Simulation summary

| Compound | Space group | Case | Theory | Remark | Result | lab value |
|---|---|---|---|---|---|---|
| phoenicochroite (Pb2CrO5) | - | neutral V_{O} defect (site 3 of 4), 32 atoms per supercell, pure elements as reference | DFT-PBEsol | doubtful: it relaxed to a cell whose proportions differ from the given one's by over 8% | formation energy 3.30 eV | - |
| SiGe5N8 | Pm | neutral V_{N} defect (site 4 of 8), cell size N_atoms = 28 | DFT (LDA) | doubtful: the moment doesn't fit the electron count, so bands are partly filled on this k-mesh | net spin moment of the cell 0.513 μB; largest spin moment on one atom 0.082 μB | - |
| Zr3Se2S4 | P-1 | sheet, 1 layer | PBE+D3(BJ) | - | electron affinity 5.25 eV | - |
| WTiCS | P-6m2 | - | DFT-PBEsol | - | lattice constant a 3.167 Å; lattice constant c 11.36 Å | - |
| 6H-zinc sulphide (10-10) | - | film 7.8 angstroms in thickness | r2SCAN+D3(BJ)-ATM | - | calculated band gap 1.35 eV | bulk ZnS (6H, P63mc): band gap = 3.84 eV |
| Ti4Si3Ge | Fmmm | neutral V_{Ti} defect (site 1 of 2), cell size N_atoms = 32 | DFT-PBE | - | density of states within about 0.4 eV of the Fermi level 0.682 states/eV per atom | - |
| Al2NP | P-4m2 | (100) surface, 5.3 Å film | MACE-MPA-0 (machine-learned potential) | - | surface energy 1.18 J/m2 | - |
| zinc-blende magnesium selenide (110) | F-43m | film 4.2 angstroms in thickness | rSCAN | - | calculated band gap 3.62 eV | bulk MgSe (zinc blende, F-43m): band gap = 4.05 eV (300 K) |
| AlN (aluminum nitride) | - | (11-20) slab, film 7.8 angstroms in thickness | DFT-PBE | - | mean distance to the nearest neighbour 1.848 Å; distance between the film's outermost nuclei 6.240 Å; shortest distance between two atoms 1.796 Å | - |
| Sn2Ge2TeSe7 | - | sheet | DFT (LDA) | doubtful: it includes the strain energy of another functional's geometry | energy of mixing from SnGeSe4 and SnGeTe4 as such sheets 14.80 meV/atom | - |
| Al2GaSrSi | P-3m1 | Au_{Ga} defect, sublattice concentration 1/8 | DFT-r2SCAN | - | density of states within about 0.4 eV of the Fermi level 0.307 states/eV per atom | - |
| PdAs2 | I4/mmm | - | PBE+D3(BJ) | - | calculated band gap 0.00 eV | - |